DFT results

Calculations on Co1 Fe2 Ti3 in No. 8 with PBEsol yield a volume of 12.9 Å^3/atom.
Calculations on Cd3HgSe4 in Pmm2 with Stillinger-Weber (force field) yield a volume of 27.8 Å^3/atom.
With LDA, we obtain for As4 Se3 in No. 166 (remark: doubtful: it relaxed to a cell whose proportions differ from the given one's by over 8%) a volume of 22.1 Å^3/atom.
With LDA, we obtain for La1 Ni1 in No. 194 a volume of 21.3 Å^3/atom.
With HSE06, we obtain for SrAsH in R3m a volume of 22.4 Å^3/atom.
Calculations on Rb3TaS4 in I-43m with r2SCAN yield a volume of 32.9 Å^3/atom.
With PBEsol, we obtain for Ba2CoAuN in P4/mmm (+0.5% biaxial strain in the (001) plane) a volume of 22.6 Å^3/atom.
Calculations on Cr6C5 in C2/m with PBEsol yield a volume of 8.9 Å^3/atom.